Computed values

formula, symmetry, case, functional, DOS within ~0.4 eV of EF [states/eV per atom], spin polarization near the Fermi level [%], net spin magnetic moment per cell [μB], highest spin magnetic moment among all atomic sites [μB]
Li2UN2, P-3m1, "neutral Li_U center, cell size N_atoms = 30", SCAN+rVV10, 0.529, 86.97, 7, 1.930